First-principles data

r2SCAN+rVV10 shifted to the HSE06 gap run on triclinic CH4BaN6O4 [P-1, no. 2] finished: real part of the refractive index at 589 nm with the electric field 18° off the a axis = 1.56, index of refraction at 589 nm along a principal axis tilted 33° from b = 1.86, n (λ = 589 nm, E at 26° to c) = 2.07
r2SCAN shifted to the HSE06 gap run on orthorhombic PbCuTe2O7 [Pbcm, no. 57] finished: refractive index n along [100] at λ = 589 nm = 2.20, refractive index for 589 nm light polarised parallel to the b-axis = 2.04, refractive index n in the crystallographic c direction at λ = 589 nm = 2.23
r2SCAN+rVV10 shifted to the HSE06 gap run on Ba3SbBO3 [P63/mmc] finished: ordinary-ray index of refraction at a wavelength of 589 nm = 2.52, refractive index n in the crystallographic c direction at λ = 589 nm = 2.59
r2SCAN+rVV10 shifted to the HSE06 gap run on Rb4Y3NpS8 [R-3m] finished: ordinary-ray index of refraction at a wavelength of 589 nm = 2.52, refractive index n in the crystallographic c direction at λ = 589 nm = 2.14
r2SCAN shifted to the HSE06 gap run on monoclinic barium copper thorium sulfide Ba2Cu2ThS5 [C2/m, no. 12] finished: real part of the refractive index at 589 nm with the electric field 13° off the a axis = 2.57, refractive index for 589 nm light polarised parallel to the b-axis = 2.74, n (λ = 589 nm, E at 12° to c) = 2.74
r2SCAN+rVV10 shifted to the HSE06 gap run on C18H24I2 [P-1] finished: index of refraction at 589 nm along a principal axis tilted 39° from b = 1.77, n (λ = 589 nm, E at 30° to c) = 1.78, index of refraction at 589 nm along a principal axis tilted 51° from b = 2.06
r2SCAN shifted to the HSE06 gap run on NaMnVSe3 [P21/m] finished: refractive index n along [100] at λ = 589 nm = 2.75, refractive index n for 589 nm light polarised normal to (001) = 2.91, refractive index for 589 nm light polarised parallel to the b-axis = 3.13
r2SCAN shifted to the HSE06 gap + spin-orbit coupling run on orthorhombic K4ZnBi2 intermetallic [C2221, no. 20] finished: refractive index n along [100] at λ = 589 nm = 3.11, refractive index for 589 nm light polarised parallel to the b-axis = 2.88, refractive index n in the crystallographic c direction at λ = 589 nm = 3.90
r2SCAN+rVV10 shifted to the HSE06 gap run on C10H12N2O4Zn [P2/c] finished: n (λ = 589 nm, E at 52° to c) = 1.56, refractive index for 589 nm light polarised parallel to the b-axis = 1.87, real part of the refractive index at 589 nm with the electric field 37° off the a axis = 1.88
r2SCAN+U shifted to the HSE06 gap run on orthorhombic manganese metastannate [Pnma, no. 62] finished: refractive index n along [100] at λ = 589 nm = 2.06, refractive index for 589 nm light polarised parallel to the b-axis = 2.06, refractive index n in the crystallographic c direction at λ = 589 nm = 2.07
r2SCAN+U+rVV10 shifted to the HSE06 gap run on NaAgMnBr4 [Imma] finished: refractive index n along [100] at λ = 589 nm = 1.93, refractive index for 589 nm light polarised parallel to the b-axis = 1.91, refractive index n in the crystallographic c direction at λ = 589 nm = 1.92
r2SCAN shifted to the HSE06 gap + spin-orbit coupling run on monoclinic rubidium yttrium scandium telluride Rb3YSc2Te6 [C2/m, no. 12] finished: refractive index n for 589 nm light polarised normal to (001) = 2.65, refractive index for 589 nm light polarised parallel to the b-axis = 3.16, refractive index n along [100] at λ = 589 nm = 3.17
r2SCAN+rVV10 shifted to the HSE06 gap run on monoclinic Sr6Bi2SbP [P21/c, no. 14] finished: refractive index n along [100] at λ = 589 nm = 3.60, refractive index for 589 nm light polarised parallel to the b-axis = 3.78, refractive index n for 589 nm light polarised normal to (001) = 3.88
r2SCAN shifted to the HSE06 gap run on trigonal GdGeSbO6 [P312, no. 149] finished: ordinary-ray index of refraction at a wavelength of 589 nm = 1.92, refractive index n in the crystallographic c direction at λ = 589 nm = 1.88
r2SCAN+U shifted to the HSE06 gap run on monoclinic rubidium iron protactinium oxide RbFePaO5 [C2/c, no. 15] finished: n (λ = 589 nm, E at 7° to c) = 2.03, refractive index for 589 nm light polarised parallel to the b-axis = 2.79, principal refractive index at 589 nm (axis close to the bc-plane normal) = 2.82
r2SCAN+U+rVV10 shifted to the HSE06 gap run on CdMn5Br12 [C2/m] finished: refractive index n for 589 nm light polarised normal to (001) = 1.97, refractive index n along [100] at λ = 589 nm = 2.02, refractive index for 589 nm light polarised parallel to the b-axis = 2.02
r2SCAN+rVV10 shifted to the HSE06 gap run on triclinic C5H6Cl2HgI2N2 [P-1, no. 2] finished: principal refractive index at 589 nm (axis close to the bc-plane normal) = 1.79, n (λ = 589 nm, E at 52° to c) = 2.01, index of refraction at 589 nm along a principal axis tilted 30° from b = 2.06
r2SCAN shifted to the HSE06 gap run on K2MgNp3O12 [C2/m] finished: real part of the refractive index at 589 nm with the electric field 12° off the a axis = 1.93, n (λ = 589 nm, E at 43° to c) = 2.06, refractive index for 589 nm light polarised parallel to the b-axis = 2.06
r2SCAN+U+rVV10 shifted to the HSE06 gap run on rhombohedral manganese vanadium iodide Mn3VI8 [R-3m, no. 166] finished: ordinary-ray index of refraction at a wavelength of 589 nm = 2.28, refractive index n in the crystallographic c direction at λ = 589 nm = 2.20
r2SCAN+rVV10 shifted to the HSE06 gap run on triclinic AuSnPSe3 [P-1, no. 2] finished: n (λ = 589 nm, E at 51° to c) = 3.77, index of refraction at 589 nm along a principal axis tilted 37° from b = 4.17, real part of the refractive index at 589 nm with the electric field 35° off the a axis = 5.30
r2SCAN shifted to the HSE06 gap run on RbLiHfO3 [Cmcm] finished: refractive index n along [100] at λ = 589 nm = 1.89, refractive index for 589 nm light polarised parallel to the b-axis = 1.78, refractive index n in the crystallographic c direction at λ = 589 nm = 1.83
r2SCAN+rVV10 shifted to the HSE06 gap run on trigonal sodium thallium calcium chloride NaTlCaCl6 [P-31c, no. 163] finished: ordinary-ray index of refraction at a wavelength of 589 nm = 1.85, refractive index n in the crystallographic c direction at λ = 589 nm = 1.83
r2SCAN shifted to the HSE06 gap run on Rb2K2O(NO2)2 [Immm] finished: refractive index n along [100] at λ = 589 nm = 1.47, refractive index for 589 nm light polarised parallel to the b-axis = 1.49, refractive index n in the crystallographic c direction at λ = 589 nm = 1.49
r2SCAN shifted to the HSE06 gap run on monoclinic silver hexafluorosilicate [C2/m, no. 12] finished: refractive index for 589 nm light polarised parallel to the b-axis = 1.54, n (λ = 589 nm, E at 13° to c) = 1.54, real part of the refractive index at 589 nm with the electric field 51° off the a axis = 1.56